{"compound": "vacuum-separated HfO2 (101) slab containing 6 cation planes and constructed from the tetragonal structure (space group P42/nmc)", "system": "Miller indices referred to a 3.6 × 3.6 × 5.2 Å cell, clean surfaces, 2 Lu substituting for Hf and 1 O vacancy per 45 Å² cell, dopants in the central layers", "method": "one-shot HSE06 on r²SCAN+rVV10 orbitals and geometries", "remark": "not checked against measurements; includes the doped film's leaving its phase", "solution energy (taking up bixbyite Lu2O3 and giving off monoclinic HfO2) [eV per Lu]": -0.593}